Computed values

compound, symmetry, theory, result
rhombohedral UOSeBr, "R3m, rhombohedral", r2SCAN+rVV10, cell volume per atom 22 Å^3/atom
orthorhombic barium calcium zinc arsenide BaCaZnAs2, "Cmc21, orthorhombic", r2SCAN+rVV10, n-type DOS effective mass 0.45 mₑ; Nc at 300 K 7.5e+18 cm^-3; energy distance from the lowest conduction band to the next 1.09 eV; hole mass 0.49 mₑ; mh* (DOS) 0.83 mₑ; hole effective density of states (Nv) at 300 K 1.9e+19 cm^-3
orthorhombic Cs2TiOF4, "Cmcm, orthorhombic", r²SCAN, enthalpy of formation -3.3 eV per atom
monoclinic zirconium cobalt germanide Zr4Co3Ge, "Pm, monoclinic", r²SCAN, ρλ product along the least favorable axis 32.4 ×10⁻¹⁶ Ω m²; transport spin polarization Pt 6 %